Calculated properties

PBEsol gives In7P5As2 in R3m an elastic constant C44 of 26.54 GPa, a Poisson's ratio (Voigt–Reuss–Hill average) of 0.293, an empirically estimated Vickers hardness of 4.557 GPa, a longitudinal wave speed cL in a polycrystal of 4.533 km/s, a transverse acoustic velocity vT in polycrystalline form of 2.451 km/s and a ΘD (elastic) of 274.3 K.

PET-OMat-S (machine-learned potential) gives Nb3TiC2N2 in P4/mmm an elastic constant C44 of 118.2 GPa, a Poisson's ratio (Voigt–Reuss–Hill average) of 0.274, a longitudinal wave speed cL in a polycrystal of 8.158 km/s, a transverse acoustic velocity vT in polycrystalline form of 4.553 km/s and a ΘD (elastic) of 679.8 K.

PET-OMat-S (machine-learned potential) gives Zn5MgSe4Te2 in P3m1 an elastic constant C44 of 16.21 GPa, a Poisson's ratio (Voigt–Reuss–Hill average) of 0.311, a longitudinal wave speed cL in a polycrystal of 3.943 km/s, a transverse acoustic velocity vT in polycrystalline form of 2.064 km/s and a ΘD (elastic) of 231.4 K.

PET-MAD-S 1.6 (machine-learned potential) predicts that CaKP in P4/nmm has an elastic constant C44 of 7.61 GPa, a Poisson's ratio (Voigt–Reuss–Hill average) of 0.287, a longitudinal wave speed cL in a polycrystal of 4.742 km/s, a transverse acoustic velocity vT in polycrystalline form of 2.593 km/s and a ΘD (elastic) of 273.6 K.

MACE-MPA-0 (machine-learned potential) predicts that K2TeO3 in P321 has an elastic constant C44 of 7.96 GPa, a Poisson's ratio (Voigt–Reuss–Hill average) of 0.281, a longitudinal wave speed cL in a polycrystal of 3.425 km/s, a transverse acoustic velocity vT in polycrystalline form of 1.889 km/s and a ΘD (elastic) of 225.9 K.

GFN1-xTB (tight binding) gives HfSi3C4 in P-4m2 (remark: doubtful: the cell is unstable against strain in DFT) an elastic constant C44 of 27.24 GPa, a Poisson's ratio (Voigt–Reuss–Hill average) of 0.354, a longitudinal wave speed cL in a polycrystal of 6.792 km/s, a transverse acoustic velocity vT in polycrystalline form of 3.226 km/s and a ΘD (elastic) of 465.6 K.

SevenNet-l3i5 (machine-learned potential) predicts that Ti4C2GeCd in P-6m2 has an elastic constant C44 of 48.84 GPa, a Poisson's ratio (Voigt–Reuss–Hill average) of 0.277, a longitudinal wave speed cL in a polycrystal of 5.747 km/s, a transverse acoustic velocity vT in polycrystalline form of 3.192 km/s and a ΘD (elastic) of 436.1 K.

PET-OMAD-S (machine-learned potential) predicts that Hg5S4Se in I4/mmm has an elastic constant C44 of 21.23 GPa, a Poisson's ratio (Voigt–Reuss–Hill average) of 0.357, a longitudinal wave speed cL in a polycrystal of 3.331 km/s, a transverse acoustic velocity vT in polycrystalline form of 1.573 km/s and a ΘD (elastic) of 191.7 K.

PET-OMat-S (machine-learned potential) predicts that CoPtGe2Si2 in R-3m has an elastic constant C44 of 33.91 GPa, a Poisson's ratio (Voigt–Reuss–Hill average) of 0.384, a longitudinal wave speed cL in a polycrystal of 4.601 km/s, a transverse acoustic velocity vT in polycrystalline form of 1.997 km/s and a ΘD (elastic) of 268.4 K.

SevenNet-0 (machine-learned potential) predicts that ZnInMg5 in P4/mmm has an elastic constant C44 of 11.67 GPa, a Poisson's ratio (Voigt–Reuss–Hill average) of 0.367, a longitudinal wave speed cL in a polycrystal of 4.103 km/s, a transverse acoustic velocity vT in polycrystalline form of 1.882 km/s and a ΘD (elastic) of 222.4 K.

PET-MAD-S 1.6 (machine-learned potential) gives GaKPH in P3m1 an elastic constant C44 of 27.60 GPa, a Poisson's ratio (Voigt–Reuss–Hill average) of 0.214, a longitudinal wave speed cL in a polycrystal of 5.166 km/s, a transverse acoustic velocity vT in polycrystalline form of 3.116 km/s and a ΘD (elastic) of 379.3 K.

PET-MAD-S 1.6 (machine-learned potential) predicts that ZnAt2 in I-42d has an elastic constant C44 of 10.87 GPa, a Poisson's ratio (Voigt–Reuss–Hill average) of 0.275, a longitudinal wave speed cL in a polycrystal of 1.789 km/s, a transverse acoustic velocity vT in polycrystalline form of 0.996 km/s and a ΘD (elastic) of 96.88 K.

PET-OMat-S (machine-learned potential) gives Pd2Zr3Hf in P4mm an elastic constant C44 of 55.86 GPa, a Poisson's ratio (Voigt–Reuss–Hill average) of 0.346, a longitudinal wave speed cL in a polycrystal of 4.346 km/s, a transverse acoustic velocity vT in polycrystalline form of 2.108 km/s and a ΘD (elastic) of 259.8 K.

PET-OMAD-S (machine-learned potential) predicts that TiAg2Zn in I4/mmm has an elastic constant C44 of 72.85 GPa and a Poisson's ratio (Voigt–Reuss–Hill average) of 0.375.

PET-OMat-S (machine-learned potential) gives HgCd4S5 in I-4m2 an elastic constant C44 of 25.98 GPa, a Poisson's ratio (Voigt–Reuss–Hill average) of 0.348, a longitudinal wave speed cL in a polycrystal of 3.863 km/s, a transverse acoustic velocity vT in polycrystalline form of 1.866 km/s and a ΘD (elastic) of 210.0 K.

MACE-MPA-0 (machine-learned potential) predicts that PdSrBaO2Se in I4/mmm has an elastic constant C44 of 9.51 GPa, a frequency of the highest optical mode at Γ in the computed cell of 507.2 cm⁻¹, a Poisson's ratio (Voigt–Reuss–Hill average) of 0.333, a longitudinal wave speed cL in a polycrystal of 3.746 km/s, a transverse acoustic velocity vT in polycrystalline form of 1.873 km/s and a ΘD (elastic) of 229.4 K.